First-principles data

crystal & system & theory & remark & (-/+) thermodynamic transition level below the conduction band edge [eV] \\
\hline
N on O's site in amorphous InGaZnO4 of low density (4.75 g/cm³) & at an O site originally bonded to Ga at 1.86 Å, Ga at 1.89 Å, In at 2.23 Å & HSE06 (relaxed in HSE06) & a learned potential made the glass; not checked against measurements, and a related check on crystals missed; the RPA puts such levels lower in energy; one site in one model; includes a lasting rearrangement of the glass & 0.99 \\